Calculated properties

compound  space group  theory  average volume per atom [Å³/atom]
SnGe3  Pmm2  PET-MAD-S 1.6 (machine-learned potential)  26.0
LaY3Cu4S4Te4  P1  DFT-HSE06  22.2
Pd10Au2SbAs  I4/mmm  SevenNet-l3i5 (machine-learned potential)  17.1
Bi2Sb4S3Te6  Cm  HSE06+D3  30.6